Calculated properties

Compound, Space group, System, Theory, Remark, Result, experiment
BaPt2Au3, P6/mmm, "Vac_Ba^× center, 36-atom cell", DFT-r2SCAN, -, average outward breathing displacement of the defect's nearest neighbours -0.046 angstrom; maximum atomic displacement in the host lattice 0.179 angstrom, -
Hf3Si, I4/mmm, -, DFT-r2SCAN, -, average volume per atom 19 Å³/atom, -
BSeS, P-1, "Sb_Se center, 1 in 12", DFT (LDA), doubtful, calculated max. energy gap near EF 0.814 eV, -
Ga7AlP6As2, Cmm2, -, GW (G₀W₀@HSE06), -, calculated max. energy gap near EF 2.058 eV; calculated occupied-unoccupied gap 2.058 eV, -
TiNb11, P2/m, -, DFT-r2SCAN, -, DOS near EF (about ±0.4 eV) 1.399 states/eV per atom, -
H2FePO5, C2/c, "Ni substituting for Fe, 1 in 4", DFT-HSE06, not the ground state, energy of substitution 2.0 eV, -
CoNiMn2, P4/mmm, -, revTPSS, doubtful: it includes the strain energy of another functional's geometry, excess enthalpy over a mechanical mixture of Pm-3m NiMn and Pm-3m CoMn -10.23 meV/atom, -
InS, Pnnm, "Si_S center, 1 in 16", DD-PBE0, -, calculated max. energy gap near EF 1.956 eV; calculated occupied-unoccupied gap 1.956 eV, "undoped InS (orthorhombic, Pnnm): band gap = 2.07 eV (4.2 K)"
Mn3Fe4, C2/m, -, DFT-PBEsol, -, a 16.12 angstrom; b lattice parameter 3.914 angstrom; unit-cell parameter c 2.386 angstrom; mass per unit volume 8.617 g/cm^3; average nearest-neighbor distance 2.386 angstrom; lattice parameter β (conventional cell) 96.25 deg, -
rock-salt PbTe, Fm-3m, "Ni_Pb center, 1 in 16", r2SCANh, -, calculated max. energy gap near EF 1.219 eV; calculated occupied-unoccupied gap 1.219 eV; total magnetization of the cell 2 μ_B; maximum local spin moment 1.478 μ_B, "undoped PbTe (rock salt, Fm-3m): band gap = 0.32 eV (300 K)"
Pd5CuAs, P4/mmm, "neutral Pd-on-Cu antisite, 28-atom cell, from the pure elements", r2SCAN-L, doubtful: it includes the strain energy of another functional's geometry, formation energy E_f 0.2 eV, -
K2AgAuS2, C2/m, "(010) surface, 9.5 Å film", DFT-HSE06, -, VBM depth below vacuum 5.0 eV, -
MgCuP, P-62m, "(10-10) surface plane, 5.4 Å film", DFT-HSE06, doubtful: it includes the strain energy of another functional's geometry, surface energy per unit area 1.2 J/m2, -
Rh4ZnGe2, P4/mmm, "N_i^× center, 28-atom cell, from the pure elements", DFT-PBEsol, -, formation energy E_f 2.3 eV, -
TaCo, Cmcm, "(110) surface plane, 8.5 Å film", DFT-PBEsol, -, surface energy per unit area 2.9 J/m2, -
Ag12InAu3, Fmm2, -, DFT-PBEsol, -, heat of formation 0.0 eV atom⁻¹, -
AgIn2Po3At, P1, "Al_In center (next to 4 Po), 1 in 8", DFT-PBEsol, -, energy of substitution -0.1 eV, -
monoclinic Cu2SnS3, -, "Pb_Cu center (site 2 of 2), 1 in 12", DFT-HSE06, -, energy of substitution 1.7 eV, -
Sr2Mg6Zn3, P-62m, "(10-10) surface plane, 14.7 Å film", MACE-MPA-0 (machine-learned potential), -, surface energy per unit area 0.5 J/m2, -
BaScSn, P4/nmm, "(100) surface plane, 5.0 Å film", EV93, -, WF 2.4 eV, -
CaFe2Al3, Cmcm, "neutral Fe vacancy, 24-atom cell", DFT-PBEsol, -, DOS near EF (about ±0.4 eV) 0.688 states/eV per atom; spin polarization near the Fermi level -12.90 %; total magnetization of the cell 7.4 μ_B; maximum local spin moment 1.384 μ_B, -
MgZrTiO5, Cmc2_1, "N_O center (site 5 of 5), 3.33% N", MGGAC, -, total magnetization of the cell 1.015 μ_B; maximum local spin moment 0.564 μ_B, -
BaSr3Pt8Ge2Sb6, Fmm2, -, DFT-r2SCAN, -, DOS near EF (about ±0.4 eV) 0.452 states/eV per atom, -
FePt4, R-3m, "(10-11) surface plane, 9.4 Å film", DFT-PBEsol, -, magnetic moment 0.7 μB per atom, -